According to DD-PBE0 on HSE06 geometries, the N–Al complex (N_O–Al_Si) in zircon-type hafnium(IV) silicate (charge +3, spin 1/2, about C1 symmetry, nucleus: Si with 4 O at 1.62 to 1.64 Å, 3.02 Å from the atom with the most spin) (remark: the isotropic part lacks core polarization) has an isotropic ²⁹Si hyperfine coupling a of 0.00 MHz and an axial ²⁹Si hyperfine coupling b (A∥ = a + 2b) of -0.48 MHz.

According to r²SCAN+rVV10//rev-vdW-DF2, the reaction Co(CO)3(NO)(g) + 2 SiH4(g) → CoSi2(s) + 3 CO(g) + 3 H2(g) + 1/2 N2(g) + H2O(g) (remark: this method missed its lab check, putting depositions too far uphill) has an electronic reaction energy of -1.47 eV, a reaction free energy with each gas at 1 bar (200 °C) of -4.21 eV, a reaction free energy with each gas at 1 bar (300 °C) of -4.75 eV and a reaction free energy with each gas at 1 bar (400 °C) of -5.30 eV.

According to r²SCAN molecular dynamics, the recoil ejection of OH from the surface of initially bare monoclinic HfO2(-111), then modified (added HBr: 0.8 per nm²) (kick along the outward normal to the group OH as a whole, which has 2 O-Hf bonds to the surface and whose O lies 1.11 Å below the highest atom, 1.31 nm² cell at 0 K, one trajectory after a recoil of 7.527 eV) has a largest displacement in the slab (as the OH comes clear) of 0.18 Å.

At the r²SCAN with semicore states level, a Ga atom (bonded to 4 O at 1.84 to 1.98 Å) in amorphous oxide with a metal composition of In:Ga:Zn = 1:2:1 (pristine, quenched model 5) (remark: such values missed their lab check; a learned potential made the glass) shows a quadrupole coupling C_Q of ⁷¹Ga of 25.3 MHz.

At the r²SCAN+rVV10 level, a surface Si atom (bonded to 3 N, and to N of the adsorbate; 0.2 Å below the adsorbate-free surface's top heavy atom; one of 3 alike) beside intact adsorbed Zr(NMe2)4 on bare β-Si3N4(0001) (coverage 0.67 per nm²) (remark: the surface is metastable, as it has a lower form; partly dissociated, with a bond stretched by over 18%) shows a shortest bond length Si-N of 1.69 Å, a longest bond length Si-N of 1.79 Å and a bond length Si-N (to the adsorbate) of 1.79 Å.

At the rev-vdW-DF2//r²SCAN+rVV10 level, the reaction HF(g) → F(surface) + 1/2 H2(g) on bare TaN(100) in the cubic structure following fluorine adsorption, 2.6 × 10¹⁴ cm⁻² F added (A = 0.77 nm² per surface cell) (remark: not checked against measurements; the starting surface has a lower form) shows a mean reaction energy (from zero up to this coverage) of -1.87 eV.

At the ωB97M-V//ωB97X-D3(BJ) level, the reaction of HfCl₃I with HI to form HfCl₂I₂ and HCl in the gas phase shows a Eckart tunneling factor at the highest transition state (100 °C) of 1.2, a Eckart tunneling factor at the highest transition state (200 °C) of 1.1, a Eckart tunneling factor at the highest transition state (300 °C) of 1.1 and a Eckart tunneling factor at the highest transition state (400 °C) of 1.

At the r²SCAN+rVV10 level, HfO₂:(Sr,Ta) in the polar Pca2₁ phase, on 6.25% and 12.5% of cation sites respectively (unstressed, disorder represented by a single Hf₂₆Ta₄Sr₂O₆₄ quasirandom cell) (remark: not checked against measurements) shows a lattice constant a of 5.247 Å, a lattice constant b of 5.032 Å and a lattice constant c of 5.088 Å.

At the transition-state theory on RPBE//r²SCAN+rVV10 level, the etch step (*Si)2(*SiH)SiI + I2(g) → (*Si)(*SiH)SiI2 + *SiI (I2 breaking the Si-Si back bond) on Si(100)-(2×1), with one H on each dimer atom (1.18 nm² cell) (remark: r2SCAN+rVV10 missed its lab check on barriers; a lower path may exist) shows a log10 of the rate of crossing the barrier in s⁻¹ (from the gas at 1 Torr, per free site, 25 °C) of -31.7, a log10 of the rate of crossing the barrier in s⁻¹ (from the gas at 1 Torr, per free site, 250 °C) of -17.4 and a log10 of the rate of crossing the barrier in s⁻¹ (from the gas at 1 Torr, per free site, 600 °C) of -9.6.

At the HSE06 hybrid DFT level, Ag on Ti's site in tetragonal SrTiO3 [I4/mcm] (charge -1, spin 1, about C1 symmetry, nucleus: Ti with 6 O at 1.88 to 2.04 Å, 3.94 Å from the atom with the most spin) (remark: some of the distortion may be the host's own) shows a net spin on the atom (in its Voronoi cell) of 0.018 electrons, a net s spin on the atom (in its PAW sphere) of 0.003 electrons, a net p spin on the atom (in its PAW sphere) of 0.008 electrons and a net d spin on the atom (in its PAW sphere) of 0.016 electrons.

At the RPBE-D3//r²SCAN+rVV10 level, SiH2(NHtBu)2 adsorbed on bare Cu2O(111) (molecular adsorption, coverage 0.81 nm⁻²) (remark: not checked against measurements; at best metastable, as a reacted form is lower in r2SCAN+rVV10) shows an adsorption energy (negative if bound) of -2.35 eV.

At the rev-vdW-DF2 level, the reaction AlCl3* → AlCl2* + Cl* on Al-terminated RuAl(100) precovered with 1.9 dmbd per nm² (1.61 nm² cell, dmbd: 2,3-dimethylbutadiene) (remark: this method missed its lab check on clean surfaces' barriers; the saddle has no imaginary mode on a rigid slab; the layer rearranges into a higher form than its reference, and a lower one may exist; the clean surface's cell may differ in width; the clean surface's value is doubtful) shows an energy of the transition state less that on the clean surface, both relative to the gas of 0.53 eV.

At the r²SCAN+rVV10//rev-vdW-DF2 level, a Si₃H₈ surface species on the silicon termination of C54-TiSi₂(111) with C₆H₆ preadsorbed at an areal density of 1.7 nm⁻² (lateral cell area: 1.82 nm²) (remark: the same calculation in rev-vdW-DF2 missed its lab check on clean surfaces; a pose with a barely broken bond is lower; an adsorbed state may be short-lived; it may split as it lands; the clean surface's cell may differ in width; it binds differently on the clean surface) shows a change in adsorption energy from the clean surface (positive if weaker) of 0.27 eV.

According to B3LYP-D4/C-PCM, the aqueous hydrolysis of the Si-O bond of Si(OH)₃-OPO(OH)₂ (a cluster model of phosphosilicate glass) assisted by NH₃ (3 additional explicit water molecules, 1 M etchant, associative mechanism) (remark: this method missed its lab check) has a Gibbs energy rise at 25 °C (between the two points that set ωB97M-V's barrier) of 65.2 kJ/mol.

At the rev-vdW-DF2 level, the band of the rock of CH3 bonded to Al (mixed with the motion of the slab's own bonds; 2 modes per cell) at the reacting site after the step O-SiMe3* + AlMe2(OiPr) → O-AlMe(OiPr)* + SiMe4 (earlier: SiMe3(NMe2) binds at O-H and loses NMe2 as HNMe2) on α-cristobalite SiO2(101) with 4.9 single silanols per nm² (1.6 nm² cell) (remark: not checked against measurements; the product may have lower forms; less sure, as it couples to atoms that were held) shows an infrared intensity (per cell, field normal to the surface) of 24 km/mol.

According to r2SCAN meta-GGA, the N–N complex (Nᵢ–Nᵢ) in 4H-carborundum (lowest formation energy configuration for each q) (remark: not checked against measurements) has a relaxation volume (charge -2, Fermi level at the valence band top) of 19.4 Å³, a relaxation volume (charge -2, Fermi level at the conduction band bottom) of 18.7 Å³, a slope of the formation energy with tensile biaxial strain in the (001) plane (charge -2, Fermi level at the valence band top) of -391 meV/%, a slope of the formation energy with tensile strain under uniaxial stress along [100] (charge -2, Fermi level at the valence band top, minimum over orientations) of -195 meV/% and a slope of the formation energy with tensile strain under uniaxial stress along [100] (charge -2, Fermi level at the valence band top, maximum over orientations) of -78 meV/%.